dhcp Al (space group P63/mmc), (0001) surface, 4.7 Å film by DFT-PBEsol -> mean distance to the nearest neighbour 2.834 Å, distance between the film's outermost nuclei 2.382 Å, shortest distance between two atoms 2.834 Å
TaMoSe4 (space group Cm) by DFT (LDA) (remark: doubtful: it includes the strain energy of another functional's geometry) -> formation energy -0.78 eV per atom
GaBP2(11-20) surface (space group R3m), 7.0 Å film by DFT (r2SCAN) (remark: doubtful: it includes the strain energy of another functional's geometry) -> surface energy 0.67 J/m²
alpha-boron oxide, neutral vacant oxygen site (Va_O) (site 1 of 2), 45-atom cell by DFT-PBEsol -> theoretical widest gap near the Fermi level 4.437 eV, theoretical gap between filled and empty levels 4.437 eV [expt.: undoped B2O3 (α, hexagonal, P3121): band gap = 9.0 eV]
LaFeSi (space group P4/nmm) by DFT-PBE -> lattice constant a 4.090 Å, lattice constant c 7.209 Å [expt.: a = 4.062, c = 7.179 Å (PbFCl type)]
WTiS4 (space group Imma) by PET-OMAD-S (machine-learned potential) -> elastic Debye temperature 329.1 K
hafnium silicate(10-10) surface (space group P6_3mc), 5.1 Å film by DFT-PBE -> surface energy 0.41 J/m²
In8Te4Se3S, sheet by DFT-PBEsol (remark: doubtful) -> ionization potential 5.24 eV
PbBi, (010) slab, about 13 Å thick (on the ordered crystal's own axes), with Sn for the outermost Pb by PBE+D3(BJ) -> work function 3.79 eV
Na3BN2 (space group P21/c), neutral Na vacancy (4-fold site), 24-atom cell by DFT-PBEsol -> theoretical widest gap near the Fermi level 1.789 eV, theoretical gap between filled and empty levels 0.000 eV
lead titanate (space group Cmm2), indium dopant on a lead site (In_Pb), under +1% of biaxial strain in the (110) plane, 16.7% In by DFT-PBE (remark: doubtful) -> largest spin moment on one atom 0.387 μB
B19 MoIr(100) surface (space group Pmma), 13.4 Å film by WC (remark: doubtful: it includes the strain energy of another functional's geometry) -> surface energy 2.80 J/m²